Calculations on chalcopyrite ZnSiP$_{2}$ with DFT-HSE06 yield a lattice parameter a of 5.403 Å, a lattice parameter c of 10.46 Å, a ρ$_{calc}$ of 3.379 g/cm³, a nearest-neighbor distance averaged over all atoms of 2.285 Å, a shortest bond length from Zn to its first coordination sphere of 2.380 Å and a d$_{max}$ from Zn to its first coordination shell of 2.380 Å. When it is measured, a = 5.398 Å (chalcopyrite, X-ray diffraction) and the density is 3.39 g/cm³ (X-ray).
Calculations on kesterite-type Cu$_{2}$ZnGeTe$_{4}$ (6 GPa) with DFT-r2SCAN (remark: doubtful: the gap is so narrow that the bands may be crossed or inverted) yield a calculated minimum direct energy gap of 0.414 eV.
Calculations on tetragonal UCu$_{2}$Ge$_{2}$ (I4/mmm) with DFT-r2SCAN yield a density of electronic states g(E) within roughly 0.2 eV on either side of the Fermi level of 0.478 states/eV per atom, an electron spin polarization in an energy window around E$_{F}$ of 59.03 % and a maximum atom-resolved spin moment of 2.560 μB. In the lab, it shows an ordered moment of 1.6 μB (ThCr2Si2 type, for U).
With TASK, we obtain for hexagonal AsSeF (P6$_{3}$mc) a m$_{e}$* of 0.23 m_e.